At the LDA level, the (010) surface of monoclinic PdNi3 (C2/m, no. 12) (3.9-Å-thick slab) shows a magnetic moment of 0.66 Bohr magnetons per atom.
At the GGA-PBEsol level, the (110) surface of cubic Ba2EuReO6 (Fm-3m, no. 225) (6.0-Å-thick slab) (remark: not the ground state) shows a magnetic moment of 0.80 Bohr magnetons per atom.